Formula; Case; Method; Remark; Result
amorphous InGaO_x (In/Ga = 1/1); "Ga atom (neighbours O at 1.89, 1.92, 1.96, 2.03 and 2.06 Å; nearest metal In at 3.09 Å; 2.54 Å from the defect) at interstitial H (charge +1; as a hydroxyl; nearest metals Ga at 2.5 Å, Ga at 2.7 Å, In at 2.7 Å, In at 2.7 Å and Ga at 2.8 Å)"; DFT-r2SCAN; "not checked against measurements; a learned potential made the glass; without the cell's charged background, about 0.2 eV higher per unit of positive charge; with the core hole its sign may differ"; "initial-state Ga 1s binding-energy shift (relative to its element's mean in the defect-free film) 0.55 eV; initial-state Ga 1s binding-energy shift (relative to the same atom without the defect) 0.31 eV"
InGaZnO4 in the amorphous state; "Ga atom (bonded to 4 O; 2.77 Å from the defect) at an O vacancy (charge +2; the missing O was bonded to 1 In and 2 Ga; nearest metals In at 2.1 Å, Ga at 2.6 Å, Ga at 2.7 Å, Ga at 2.8 Å and Zn at 3.0 Å)"; DFT-r2SCAN; "not checked against measurements; a learned potential made the glass; includes a lasting rearrangement of the glass; without the cell's charged background, about 0.2 eV higher per unit of positive charge; with the core hole its sign may differ"; "initial-state Ga 1s binding-energy shift (relative to its element's mean in the defect-free film) 0.08 eV; initial-state Ga 1s binding-energy shift (relative to the same atom without the defect) 0.11 eV"
Ga2O3 in the amorphous state; "Ga atom (bonded to 4 O; 3.33 Å from the defect) at interstitial H (charge -1; as H on metal; nearest metals Ga at 1.5 Å, Ga at 1.9 Å, Ga at 2.9 Å, Ga at 3.2 Å and Ga at 3.3 Å)"; DFT-r2SCAN; "not checked against measurements; a learned potential made the glass; usually not the lowest form at this charge; without the cell's charged background, about 0.2 eV higher per unit of positive charge; with the core hole its sign may differ"; "initial-state Ga 1s binding-energy shift (relative to its element's mean in the defect-free film) 0.04 eV; initial-state Ga 1s binding-energy shift (relative to the same atom without the defect) 0.14 eV"
amorphous In-Ga-Zn oxide (In:Ga:Zn = 4:2:3); "Ga atom (bonded to 4 O; 2.82 Å from the defect) at an O vacancy holding two H (charge +2; as one H on metal and a hydroxyl; the missing O was bonded to 2 In and 2 Ga; nearest metals Ga at 1.8 Å, Ga at 2.2 Å, In at 2.4 Å, In at 2.5 Å and Zn at 3.5 Å)"; DFT-r2SCAN; "not checked against measurements; a learned potential made the glass; without the cell's charged background, about 0.2 eV higher per unit of positive charge; with the core hole its sign may differ"; "initial-state Ga 1s binding-energy shift (relative to its element's mean in the defect-free film) 0.09 eV; initial-state Ga 1s binding-energy shift (relative to the same atom without the defect) 0.21 eV"
amorphous GaZnO_x (Ga/Zn = 1/1); "Ga atom (bonded to 4 O; 3.88 Å from the defect) at an O vacancy (charge +2; the missing O was bonded to 2 Ga and 1 Zn; nearest metals Zn at 2.7 Å, Ga at 2.7 Å, Ga at 3.1 Å, Zn at 3.7 Å and Ga at 3.8 Å)"; DFT-r2SCAN; "not checked against measurements; a learned potential made the glass; without the cell's charged background, about 0.2 eV higher per unit of positive charge; with the core hole its sign may differ"; "initial-state Ga 1s binding-energy shift (relative to its element's mean in the defect-free film) -0.22 eV; initial-state Ga 1s binding-energy shift (relative to the same atom without the defect) 0.17 eV"
amorphous In-Ga-Zn-O (In:Ga:Zn = 1:2:1); "Ga atom (neighbours O at 1.79, 1.85, 1.87 and 1.94 Å; nearest metal Zn at 3.06 Å), defect-free, quenched sample 4"; DFT-r2SCAN; "not checked against measurements; a learned potential made the glass"; initial-state Ga 1s binding-energy shift (relative to its element's mean in the defect-free film) -0.02 eV
amorphous In-Ga-Zn oxide (In:Ga:Zn = 2:1:1); "Ga atom (bonded to 5 O; 3.84 Å from the defect) at an O vacancy (charge +2; the missing O was bonded to 4 In; nearest metals In at 2.1 Å, In at 2.5 Å, In at 2.6 Å, In at 2.7 Å and Zn at 3.6 Å)"; DFT-r2SCAN; "not checked against measurements; a learned potential made the glass; without the cell's charged background, about 0.2 eV higher per unit of positive charge; with the core hole its sign may differ"; "initial-state Ga 1s binding-energy shift (relative to its element's mean in the defect-free film) 0.40 eV; initial-state Ga 1s binding-energy shift (relative to the same atom without the defect) 0.20 eV"
amorphous In-Ga-Zn-O (In:Ga:Zn = 2:3:1); "Ga atom (bonded to 4 O; 2.50 Å from the defect) at interstitial H (charge -1; as a hydroxyl; nearest metals Ga at 2.5 Å, In at 2.5 Å, Ga at 2.6 Å, Ga at 3.0 Å and Ga at 3.0 Å)"; DFT-r2SCAN; "not checked against measurements; a learned potential made the glass; it may ionize in a larger cell; metals trap two of the electrons, and in HSE06 such forms are almost never as stable as charge +1; without the cell's charged background, about 0.2 eV higher per unit of positive charge; with the core hole its sign may differ"; "initial-state Ga 1s binding-energy shift (relative to its element's mean in the defect-free film) 0.03 eV; initial-state Ga 1s binding-energy shift (relative to the same atom without the defect) 0.15 eV"
amorphous InGaO_x (In/Ga = 1/2); "Ga atom (neighbours O at 1.81, 1.84, 1.86 and 1.91 Å; nearest metal Ga at 2.71 Å; 3.41 Å from the defect) at an O vacancy (charge +2; the missing O was bonded to 1 In and 2 Ga; nearest metals Ga at 2.1 Å, In at 2.1 Å, Ga at 2.2 Å, Ga at 2.6 Å and Ga at 3.4 Å)"; DFT-r2SCAN; "not checked against measurements; a learned potential made the glass; includes a lasting rearrangement of the glass; without the cell's charged background, about 0.2 eV higher per unit of positive charge; with the core hole its sign may differ"; "initial-state Ga 1s binding-energy shift (relative to its element's mean in the defect-free film) 0.39 eV; initial-state Ga 1s binding-energy shift (relative to the same atom without the defect) 0.35 eV"
amorphous In-Ga-Zn-O (In:Ga:Zn = 1:3:2); "Ga atom (bonded to 4 O; 3.96 Å from the defect) at an O vacancy (charge +2; the missing O was bonded to 2 In and 2 Zn; nearest metals In at 2.0 Å, In at 2.2 Å, Zn at 2.7 Å, Zn at 3.2 Å and Zn at 3.7 Å)"; DFT-r2SCAN; "not checked against measurements; a learned potential made the glass; without the cell's charged background, about 0.2 eV higher per unit of positive charge; with the core hole its sign may differ"; "initial-state Ga 1s binding-energy shift (relative to its element's mean in the defect-free film) 0.05 eV; initial-state Ga 1s binding-energy shift (relative to the same atom without the defect) -0.06 eV"
amorphous In-Ga-Zn-O (In:Ga:Zn = 2:2:1); "Ga atom (bonded to 4 O; 3.46 Å from the defect) at interstitial H (charge +1; as a hydroxyl; nearest metals Zn at 2.4 Å, Zn at 2.4 Å, In at 2.7 Å, In at 3.4 Å and Ga at 3.5 Å)"; DFT-r2SCAN; "not checked against measurements; a learned potential made the glass; without the cell's charged background, about 0.2 eV higher per unit of positive charge; with the core hole its sign may differ"; "initial-state Ga 1s binding-energy shift (relative to its element's mean in the defect-free film) -0.13 eV; initial-state Ga 1s binding-energy shift (relative to the same atom without the defect) 0.10 eV"
amorphous InGaO_x (In/Ga = 1/5); "Ga atom (bonded to 4 O; 2.51 Å from the defect) at interstitial H (charge +1; as a hydroxyl; nearest metals Ga at 2.3 Å, Ga at 2.4 Å, Ga at 2.5 Å, Ga at 2.8 Å and Ga at 3.4 Å)"; DFT-r2SCAN; "not checked against measurements; a learned potential made the glass; includes a lasting rearrangement of the glass; without the cell's charged background, about 0.2 eV higher per unit of positive charge; with the core hole its sign may differ"; "initial-state Ga 1s binding-energy shift (relative to its element's mean in the defect-free film) -0.33 eV; initial-state Ga 1s binding-energy shift (relative to the same atom without the defect) -0.01 eV"
amorphous GaZnO_x (Ga/Zn = 2/1); "Ga atom (bonded to 4 O; 3.24 Å from the defect) at interstitial H (charge -1; as H on metal; nearest metals Ga at 1.7 Å, Ga at 1.8 Å, Ga at 3.2 Å, Ga at 3.3 Å and Ga at 3.6 Å)"; DFT-r2SCAN; "not checked against measurements; a learned potential made the glass; usually not the lowest form at this charge; includes a lasting rearrangement of the glass; without the cell's charged background, about 0.2 eV higher per unit of positive charge; with the core hole its sign may differ"; "initial-state Ga 1s binding-energy shift (relative to its element's mean in the defect-free film) -0.42 eV; initial-state Ga 1s binding-energy shift (relative to the same atom without the defect) -0.11 eV"
amorphous InGaO_x (In/Ga = 3/1); "Ga atom (bonded to 5 O; 2.66 Å from the defect) at an O vacancy holding two H (charge +2; as one H on metal and a hydroxyl; the missing O was bonded to 1 In and 2 Ga; nearest metals In at 1.8 Å, Ga at 1.8 Å, Ga at 2.7 Å, Ga at 2.9 Å and Ga at 3.5 Å)"; DFT-r2SCAN; "not checked against measurements; a learned potential made the glass; without the cell's charged background, about 0.2 eV higher per unit of positive charge; with the core hole its sign may differ"; "initial-state Ga 1s binding-energy shift (relative to its element's mean in the defect-free film) 0.21 eV; initial-state Ga 1s binding-energy shift (relative to the same atom without the defect) 0.23 eV"
amorphous In-Ga-Zn oxide (In:Ga:Zn = 1:1:4); "Ga atom (bonded to 4 O; 2.84 Å from the defect) at interstitial H (charge -1; as a hydroxyl; nearest metals Ga at 2.4 Å, Zn at 2.5 Å, Zn at 2.6 Å, Ga at 2.8 Å and Ga at 3.0 Å)"; DFT-r2SCAN; "not checked against measurements; a learned potential made the glass; it may ionize in a larger cell; metals trap two of the electrons, and in HSE06 such forms are almost never as stable as charge +1; without the cell's charged background, about 0.2 eV higher per unit of positive charge; with the core hole its sign may differ"; "initial-state Ga 1s binding-energy shift (relative to its element's mean in the defect-free film) 0.25 eV; initial-state Ga 1s binding-energy shift (relative to the same atom without the defect) 0.17 eV"
amorphous In-Ga-Zn-O (In:Ga:Zn = 2:1:2); "Ga atom (bonded to 4 O; 3.70 Å from the defect) at interstitial H (charge -1; as H on metal; nearest metals Ga at 1.7 Å, In at 1.9 Å, In at 3.0 Å, Ga at 3.0 Å and In at 3.2 Å)"; DFT-r2SCAN; "not checked against measurements; a learned potential made the glass; usually not the lowest form at this charge; without the cell's charged background, about 0.2 eV higher per unit of positive charge; with the core hole its sign may differ"; "initial-state Ga 1s binding-energy shift (relative to its element's mean in the defect-free film) -0.29 eV; initial-state Ga 1s binding-energy shift (relative to the same atom without the defect) 0.01 eV"
amorphous In-Ga-Zn oxide (In:Ga:Zn = 10:1:1); "Ga atom (bonded to 4 O; 3.01 Å from the defect) at interstitial H (charge +1; as a hydroxyl; nearest metals In at 2.6 Å, In at 2.7 Å, In at 2.8 Å, Ga at 3.0 Å and In at 3.2 Å)"; DFT-r2SCAN; "not checked against measurements; a learned potential made the glass; without the cell's charged background, about 0.2 eV higher per unit of positive charge; with the core hole its sign may differ"; "initial-state Ga 1s binding-energy shift (relative to its element's mean in the defect-free film) 0.27 eV; initial-state Ga 1s binding-energy shift (relative to the same atom without the defect) 0.12 eV"
amorphous In-Ga-Zn-O (In:Ga:Zn = 1:4:1); "Ga atom (bonded to 5 O; 3.62 Å from the defect) at interstitial H (charge -1; as H on metal; nearest metals Zn at 1.6 Å, Ga at 1.8 Å, Ga at 2.7 Å, Ga at 3.4 Å and Ga at 3.4 Å)"; DFT-r2SCAN; "not checked against measurements; a learned potential made the glass; usually not the lowest form at this charge; without the cell's charged background, about 0.2 eV higher per unit of positive charge; with the core hole its sign may differ"; "initial-state Ga 1s binding-energy shift (relative to its element's mean in the defect-free film) -0.40 eV; initial-state Ga 1s binding-energy shift (relative to the same atom without the defect) -0.03 eV"
amorphous Ga-Zn oxide (Ga:Zn = 5:1); "Ga atom (bonded to 4 O; to 5 O without the defect; 3.70 Å from the defect) at interstitial H (charge -1; as a hydroxyl; nearest metals Zn at 2.4 Å, Ga at 2.4 Å, Ga at 2.9 Å, Ga at 3.1 Å and Ga at 3.6 Å)"; DFT-r2SCAN; "not checked against measurements; a learned potential made the glass; metals trap two of the electrons, and in HSE06 such forms are almost never as stable as charge +1; includes a lasting rearrangement of the glass; without the cell's charged background, about 0.2 eV higher per unit of positive charge; with the core hole its sign may differ"; "initial-state Ga 1s binding-energy shift (relative to its element's mean in the defect-free film) 0.28 eV; initial-state Ga 1s binding-energy shift (relative to the same atom without the defect) -0.02 eV"
amorphous In-Ga-Zn-O (In:Ga:Zn = 1:1:2); "Ga atom (neighbours O at 1.83, 1.91, 1.99, 2.03 and 2.20 Å; nearest metal Zn at 2.98 Å; 2.49 Å from the defect) at an O vacancy (charge +2; the missing O was bonded to 1 In, 1 Ga and 2 Zn; nearest metals Zn at 1.7 Å, In at 2.3 Å, Ga at 2.5 Å, Zn at 3.1 Å and Zn at 3.3 Å)"; DFT-r2SCAN; "not checked against measurements; a learned potential made the glass; includes a lasting rearrangement of the glass; without the cell's charged background, about 0.2 eV higher per unit of positive charge; with the core hole its sign may differ"; "initial-state Ga 1s binding-energy shift (relative to its element's mean in the defect-free film) 0.40 eV; initial-state Ga 1s binding-energy shift (relative to the same atom without the defect) 0.76 eV"
amorphous InGaO_x (In/Ga = 2/1); "Ga atom (neighbours O at 1.81, 1.85, 1.85 and 1.99 Å; nearest metal In at 3.05 Å; 2.32 Å from the defect) at an O vacancy (charge +2; the missing O was bonded to 1 In and 2 Ga; nearest metals Ga at 2.3 Å, Ga at 2.4 Å, In at 2.4 Å, Ga at 3.1 Å and Ga at 3.1 Å)"; DFT-r2SCAN; "not checked against measurements; a learned potential made the glass; the structure isn't a minimum in HSE06; includes a lasting rearrangement of the glass; without the cell's charged background, about 0.2 eV higher per unit of positive charge; with the core hole its sign may differ"; "initial-state Ga 1s binding-energy shift (relative to its element's mean in the defect-free film) 0.68 eV; initial-state Ga 1s binding-energy shift (relative to the same atom without the defect) 0.75 eV"